Calculations on BaHgGa2Cl8 in R-3 with r2SCAN+rVV10 shifted to the HSE06 gap yield an ordinary-ray index of refraction at a wavelength of 589 nm of 1.81 and an index of refraction for c-polarized light (589 nm) of 1.83.
With r2SCAN shifted to the HSE06 gap, we obtain for strontium orthophosphate in Cmce a refractive index at 589 nm for light polarized along a of 1.64, an index of refraction for b-polarized light (589 nm) of 1.62 and an index of refraction for c-polarized light (589 nm) of 1.64.
With r2SCAN shifted to the HSE06 gap, we obtain for vimsite (calcium metaborate dihydrate) a n (λ = 589 nm, E at 43° to c) of 1.60, an index of refraction at 589 nm along a principal axis tilted 42° from a of 1.61 and an index of refraction for b-polarized light (589 nm) of 1.62. Experimentally, it has a refractive index of 1.614 (vimsite, at 589 nm, greatest principal value).
With r2SCAN+U shifted to the HSE06 gap, we obtain for CsBaCr3F12 in C2/c an index of refraction at 589 nm along a principal axis tilted 18° from a of 1.52, a n(589 nm) at 18° from the b axis of 1.52 and a refractive index at 589 nm normal to the ab plane of 1.56.
Calculations on CeOBr2 in P63/mmc with r2SCAN+rVV10 shifted to the HSE06 gap yield an ordinary-ray index of refraction at a wavelength of 589 nm of 3.68 and an index of refraction for c-polarized light (589 nm) of 3.22.
With r2SCAN+rVV10 shifted to the HSE06 gap, we obtain for C16H20N2 in P21/c an index of refraction for b-polarized light (589 nm) of 1.74, an index of refraction at 589 nm along a principal axis tilted 30° from a of 1.82 and a n (λ = 589 nm, E at 28° to c) of 1.95.
Calculations on Tl3Dy3HfS8 in R-3m with r2SCAN+rVV10 shifted to the HSE06 gap yield an ordinary-ray index of refraction at a wavelength of 589 nm of 2.72 and an index of refraction for c-polarized light (589 nm) of 2.80.
With r2SCAN+U shifted to the HSE06 gap, we obtain for BaFe2Nb4O14 in P-1 a n (λ = 589 nm, E at 32° to c) of 1.92, a n(589 nm) at 26° from the b axis of 1.96 and an index of refraction at 589 nm along a principal axis tilted 32° from a of 1.99.